DFT results

When ordered In₀.₂₅Ga₀.₃₇₅Al₀.₃₇₅N (Pm) is calculated with r2SCAN, the volume is 12 Å^3/atom.
When Re2AgZn (P4/mmm) is calculated with PBEsol, the electronic DOS in a window of about ±0.2 eV centered on the Fermi energy is 0.779 states/eV per atom and the avg. Fermi velocity vF is 5.339 10⁵ m/s.
When HfTa₂Nb₂N₅ (I4mm) (biaxial ε∥ = +0.75%, (001) plane) is calculated with PBEsol, the average of the two in-plane principal stresses (tension taken as positive) is 5.865 GPa.
We ran r2SCAN on CrTiCN (Pmmm) (remark: doubtful: it includes the strain energy of another functional's geometry) and found that its enthalpy of formation is -1.0 eV atom⁻¹.